With DFT (PBEsol), we obtain for Pd at the Σ3 (111)[1-10] symmetric tilt grain boundary of bcc Mo (one solute per 0.69 nm² of boundary area) (remark: only its sign in r2SCAN was checked against measurements) a Rice-Wang change in work of separation per solute atom, solute at its most stable site on either fracture surface (negative if embrittling) of -0.36 eV.
With RPBE, we obtain for P impurity at the (20-21) symmetric tilt boundary with [1-210] tilt axis in hexagonal close-packed Ru (one solute per 0.72 nm² of boundary area) (remark: only its sign in r2SCAN was checked against measurements) a solute-induced change in the work of separation per solute atom in the Rice-Wang model, solute staying where cleavage leaves it (negative = embrittling) of -1.07 eV.
With RPBE, we obtain for carbon impurity at the CSL Σ9 (114)[1-10] symmetric tilt boundary in fcc copper (one solute per 1.08 nm² of boundary area) (remark: only its sign in r2SCAN was checked against measurements; the fracture surfaces are metastable) a Rice-Wang change in work of separation per solute atom, solute at its most stable site on either fracture surface (negative if embrittling) of -0.50 eV.
With r2SCAN meta-GGA, we obtain for P at the coincidence interface of Rh(111) with Ta-terminated WC-type TaN(0001) (one solute atom per 1.00 nm², matched at 16:13 surface cells, rotated by 13.9°, TaN strained by 1.5% and 1.5%) (remark: this method missed its lab check; an idealized interface, with no sites tried inside the TaN; the host has moments that may be an artifact; the conductor would break within itself first) a Rice-Wang change in cleavage work per impurity atom (negative when embrittling), impurity left on the Rh side of the cleaved interface of -1.17 eV and a W_sep(segregated) − W_sep(clean), solute on the Rh free surface of -0.19 J/m2.
With r2SCAN meta-GGA, we obtain for H at the coincidence interface of Ir(111) with Ta-terminated WC-type TaN(0001) (one solute atom per 1.02 nm², matched at 16:13 surface cells, rotated by 13.9°, TaN strained by 2.7% and 2.7%) (remark: this method missed its lab check; an idealized interface, with no sites tried inside the TaN; the host has moments that may be an artifact; the conductor would break within itself first) a solute-induced change in the work of separation per solute atom in the Rice-Wang model, solute on the TaN side after fracture (negative = embrittling) of -1.25 eV and a change in ideal work of separation per unit area on solute segregation, solute remaining on the TaN surface of -0.20 J/m2.
Calculations on Co at the Σ5 (210)[001] symmetric tilt grain boundary in fcc Rh (one solute atom per 0.81 nm²) with r2SCAN meta-GGA (remark: only its sign was checked against measurements; the host has moments that may be an artifact) yield a solute-induced change in the work of separation per solute atom in the Rice-Wang model, solute staying where cleavage leaves it (negative = embrittling) of 0.19 eV and a segregation-induced change in ideal work of fracture per unit area, solute staying at its as-cleaved site of 0.04 J/m2.
With DFT (PBEsol), we obtain for O at the Σ3 (112)[1-10] symmetric tilt grain boundary of bcc W (one solute per 0.74 nm² of boundary area) (remark: only its sign in r2SCAN was checked against measurements) a solute-induced change in the work of separation per solute atom in the Rice-Wang model, solute staying where cleavage leaves it (negative = embrittling) of -3.53 eV.
With r2SCAN meta-GGA, we obtain for the Ru(0001)/β-Si3N4(0001) CSL heterointerface containing Ag (one solute atom per 1.58 nm², with Si3N4 strained 2.6% and 2.6% to fit a 25:3 surface-cell match at 30° rotation) (remark: this method missed its lab check; an idealized interface, with no sites tried inside the Si3N4; may not be fully relaxed; includes a transfer of charge that parted faces wouldn't have) a solute-induced change in the work of separation per solute atom in the Rice-Wang model, solute on the Si3N4 side after fracture (negative = embrittling) of 0.20 eV and a change in ideal work of separation per unit area on solute segregation, solute remaining on the Si3N4 surface of 0.02 J/m2.